Computed values

trigonal RbMgCrBr₆ in P312, trigonal, (112̄0) surface plane, 10.0 Å thick film; DFT (PBEsol); max. atomic spin moment m_s 2.860 μ_B
CsCuS in Cmcm, neutral S-on-Cu antisite, 36-atom cell; hybrid DFT (HSE06); max. atomic spin moment m_s 0.228 μ_B
zinc-blende cadmium(II) sulfide, carbon atom occupying a sulfur lattice site, on 1 of 16 sublattice sites; DFT (r2SCAN) (remark: doubtful); max. atomic spin moment m_s 0.638 μ_B
rhombohedral vanadium trioxide in R3̄, rhombohedral, titanium atom occupying a vanadium lattice site (site 2 of 3), Ti doping level: 6.25%; DFT (PBEsol); max. atomic spin moment m_s 1.338 μ_B